Crystal; Case; Theory; Remark; Result
clean (110) surface of tungsten in comparison with amorphous SiO2 bearing 4.1 OH per square nanometer; "initial uptake of trichloro(cyclopentadienyl)hafnium after the inhibitor aniline (100 Pa; a layer with a one-molecule gap in each cell wherever it stays), precursor at 10 Pa"; transition-state theory on r²SCAN+rVV10 (no better than guessing on published processes); "this method missed its lab check on sticking probabilities; first steps on ideal surfaces, not a film's selectivity; one patch of a glass that a learned potential made; the slab has a lower form; this approach missed its lab check on selectivity; uptake on SiO2 may be too low; uptake on W(110) may be too high"; "log10 of the uptake selectivity for W(110) over SiO2 (ratio of rates) at 150 °C 1.2; log10 of the uptake selectivity for W(110) over SiO2 (ratio of rates) at 250 °C 2.2; log10 of the uptake selectivity for W(110) over SiO2 (ratio of rates) at 350 °C 2.8"
aluminium nitride; P at the Al position, neutral; HSE06 (partly with r²SCAN force constants) + T-matrix; not checked against measurements; resonance frequency for phonon scattering 4.1 THz
e + Zr(OH)2 → OH + Zr(OH)+ + 2e (dissociative ionization, gas phase); -; r²SCAN-D4//ωB97X-D3(BJ); "not checked against measurements; a ground state's spin is unsure"; thermochemical onset at 0 K 11.53 eV
loss of one H atom from adsorbed CH2OH to the Co/Si-terminated CoSi(100) surface, leaving CHOH* and H*; -; optB88-vdW//rev-vdW-DF2; the same calculation in rev-vdW-DF2 missed its lab check; barrier height from the adsorbed reactant to the transition state 0.55 eV
atomic N adsorbed on 4H-SiC(0001), with one H on each top Si atom; coverage 1.02 per nm²; RPBE-D3//r²SCAN+rVV10; "not checked against measurements; at best metastable, as a reacted form is lower in r2SCAN+rVV10; a bond of the surface opens"; "adsorbate binding energy Eb (more negative = stronger binding) -1.79 eV; ΔE_ads relative to ½ N2(g) 3.27 eV"
SiCl2 on Ru(0001); -; optB88-vdW//rev-vdW-DF2; the same calculation in rev-vdW-DF2 missed its lab check; "adsorption energy ΔE_ads (exothermic negative) -3.27 eV; formation energy taking HCl(g), SiH4(g) and H2(g) as reference states -3.52 eV"
the reaction MoO2Br2* → MoOBr2* + O* on Mo(321); -; rev-vdW-DF2; "this method missed its lab check; it probably has a faster way to split; further bonds break past the saddle"; "barrier height from the adsorbed reactant to the transition state 0.21 eV; TS energy vs. gas-phase reactant -6.25 eV"
gas-phase ligand exchange MoH2Cp2 + AlI3 → MoHCp2I + AlHI2; -; ωB97X-D3(BJ); -; "molar activation entropy from infinitely separated reactants along the singlet reaction path at 1 bar and 298 K -186.1 J/(mol K); ΔZPE‡ (singlet, relative to separated reactants) 1.5 kJ/mol"
bare (110) face of NiAl; "surface Ni atom (bonded to 6 Al and 4 Ni, and to Ga of the adsorbate; 0.2 Å below the adsorbate-free surface's top heavy atom) beside intact adsorbed GaEt3, coverage 1.08 per nm²"; RPBE ΔSCF on r²SCAN+rVV10 geometries; "its lab check passed, but had no case like this; at best metastable, as a reacted form is lower"; "nickel 2p3/2 electron binding energy below the Fermi level after calibration against a single experimental peak 852.85 eV; ΔBE(Ni 2p3/2) vs. the substrate peak -0.02 eV"
V(110)–Cu(111) contact (bcc V, fcc Cu); listed from the bottom up, matched at 5:6 surface cells, strained by up to 1.9%, each crystal's close-packed rows turned from the last one's by 19°; r2SCAN; "this method missed its lab check; an idealized interface"; work of adhesion between the lower V and the upper Cu 3.39 J/m^2
(101) face of alpha-cristobalite SiO2 carrying 4.9 hydroxyls per square nanometre as single silanols; "C atom (bonded to 3 H and Al; C-Al 1.96 Å) of intact adsorbed AlMe2Cl, coverage 0.61 per nm²"; r²SCAN ΔSCF on r²SCAN+rVV10 geometries; its lab check passed, but had no case like this; EB(C 1s) (adsorbate-free surface E_vac = 0, calibrated to one experimental line) 289.00 eV
bare (100) face of MgO; "surface O atom (bonded to 4 Mg, and to Si of the adsorbate; 0.5 Å above the adsorbate-free surface's top heavy atom) beside intact adsorbed SiCl4, coverage 0.71 per nm²"; HSE06 ΔSCF on r²SCAN+rVV10 geometries; "its lab check passed, but had no case like this; a bond of the surface opens"; "EB(O 1s) (adsorbate-free surface E_vac = 0, calibrated to one experimental line) 535.93 eV; ΔBE(O 1s) vs. the substrate peak 2.24 eV"
non-crystalline In–Ga–Zn oxide with [In]:[Ga]:[Zn] = 3:1:2; O atom (bonded to 3 In and 1 Zn at 2.03 to 2.55 Å), defect-free, quenched sample 1; r2SCAN; "such values missed their lab check; a learned potential made the glass"; "oxygen-17 quadrupolar coupling C_Q 1.61 MHz; quadrupole asymmetry parameter η 0.81"
wz-AlN with a cation-site Gd concentration of 4.17%; stress-free, one quasi-random Al46Gd2N48 cell, single domain; HSE06; not checked against measurements; "33 component of the piezoelectric stress tensor e 1.57 C/m²; 31 component of the piezoelectric stress tensor e -0.61 C/m²; 15 component of the piezoelectric stress tensor e -0.35 C/m²; e31,f -1.11 C/m²"
C interstitial at the coincidence-lattice interface between tetragonal WSi2(110) and Si-terminated 3C-SiC(111); one solute atom per 0.71 nm², matched at 4:9 surface cells, rotated by 0.2°, SiC strained by -1.7% and -2.5%; r2SCAN; "this method missed its lab check; an idealized interface, with no sites tried inside the SiC"; "Rice-Wang ΔW_sep per solute, solute retained on the cleaved WSi2 surface (< 0 embrittling) 0.01 eV; solute effect on work of separation, ΔW_sep per unit area, solute on the WSi2 cleavage surface 0.00 J/m^2"
amorphous Si3N4 with 4.3 NH2 and 4.3 NH per nm², carrying the product of N-H* + Ru(C6H6)(chd) → N-Ru(C6H6)(chd·H)*; reaction Ru(C6H6)(chd·H)* + H2 → Ru(chd·H)(H2)* + C6H6 (with the co-reactant's H-H bond parted), 1.16 nm² cell; HSE06-D3(BJ)//r²SCAN+rVV10; "not checked against measurements; a lower path may exist; its edge-sharing tetrahedra may be unusually reactive; one patch of a glass that a learned potential made; the precursor's own reaction is doubtful; the slab has a lower form"; "ETS − EIS, with the adsorbed state as initial state (IS) 0.49 eV; saddle-point energy relative to the isolated reactants 0.34 eV"
an interstitial O at the 180° domain wall on (010) in polar orthorhombic (Pca21) HfO2; with the tetragonal pattern kept and the polar layers in register, charge -2, defect at (0, 0, 0.5) of the non-polar parent's cell, one defect per 53 Å² of wall, wall moving with oxygen staying in its cation tetrahedron; HSE06 on r²SCAN+rVV10 geometries; "not checked against measurements; the defect partly reverses its neighbours; the defect changes its form as the wall passes; a layer can be half reversed, so the wall's places are only nominal; the extra O can hold its layer partly reversed; the wall slides freely from some places; uncorrected for its images' field, which can attract the wall"; "maximum cumulative energy rise as the domain wall passes the defect, easier direction 0.578 eV; highest overall energy barrier for domain-wall motion past the defect in the harder direction 0.578 eV"
the gas-phase dissociation ZrCpCl3 → ZrCpCl2 + Cl; -; ωB97M-V//ωB97X-D3(BJ); not checked against measurements; bond dissociation energy (BDE) at 0 K 4.70 eV
the reactant complex of the gas-phase ligand exchange Ga(CH3)3 + AlI3 → Ga(CH3)2I + Al(CH3)I2; singlet; ωB97X-D3(BJ); -; "entropy change from the isolated reactants at 298 K and 1 bar -148.4 J/(mol K); sum of Hirshfeld atomic charges Σq over the fragment from reactant 1 0.30 e"
ZrO2 in the polar orthorhombic phase (space group Pca2_1, No. 29) with uncompensated V_O on 1.56% of O sites; (111) film at +2% biaxial strain, Zr32O63 cell; r²SCAN+rVV10; not checked against measurements; "⟨ε^S⟩, static relative permittivity 27.7; out-of-plane static relative permittivity of the film, strain-clamped 26.5; orientationally averaged ε∞ 5.27; long-axis (a) static dielectric constant, strain-clamped 22.5; static relative permittivity εr along the b axis at constant strain 29.7; static k value along the polar c axis at fixed strain 30.9"
gas-phase dissociative electron attachment e⁻ + SnMeBr2 → SnMeBr + Br⁻; -; B2GP-PLYP-D3(BJ)//ωB97X-D3(BJ); not checked against measurements; thermochemical onset at 0 K -1.26 eV
Cl_O in amorphous In-Zn oxide (In:Zn = 1:1); at an O site originally bonded to Zn at 1.97 Å, In at 2.17 Å, In at 2.17 Å, In at 2.22 Å, Fermi level at the conduction band minimum, against ½Cl2 and ½O2; HSE06; "a learned potential made the glass; not checked against measurements; one site in one model"; defect formation energy, q = +1 1.30 eV
P–Zr pair (neutral atoms, isolated); lowest electronic state found, relative to the separate atoms; scalar-relativistic CCSD(T); not checked against measurements; "energy relative to the separated atoms at R = 1.2 Å 46.97 eV; energy relative to the separated atoms at R = 1.3 Å 30.17 eV; energy relative to the separated atoms at R = 1.4 Å 18.93 eV; energy relative to the separated atoms at R = 1.5 Å 11.11 eV; energy relative to the separated atoms at R = 1.6 Å 5.708 eV; energy relative to the separated atoms at R = 1.8 Å -0.587 eV"
non-crystalline In–Ga–Zn oxide with [In]:[Ga]:[Zn] = 3:1:1; "O atom (bonded to 2 Ga and 1 Zn; 2.60 Å from the defect) at an O vacancy (charge +2; the missing O was bonded to 2 In and 2 Zn; nearest metals Zn at 2.2 Å, In at 2.4 Å, In at 2.5 Å, Zn at 2.7 Å and Ga at 3.4 Å)"; r2SCAN; "not checked against measurements; a learned potential made the glass; without the cell's charged background, about 0.2 eV higher per unit of positive charge; with the core hole its sign may differ"; "initial-state O 1s core-level binding energy shift relative to the O average in the defect-free film 0.53 eV; initial-state O 1s core-level binding energy shift relative to the same atom in the defect-free structure 0.21 eV"